Calculated properties

formula	symmetry	theory	remark	result
orthorhombic KRbMnF5	Pmmm, no. 47	optB88-vdW+U+SOC	-	maximum site-projected spin moment 3.829 Bohr magnetons; highest atom-resolved orbital moment mL in absolute value 0.035 Bohr magnetons
trigonal Ga23GeSe12S12	P31m, no. 157	DFT-LDA	doubtful	maximum site-projected spin moment 0.036 Bohr magnetons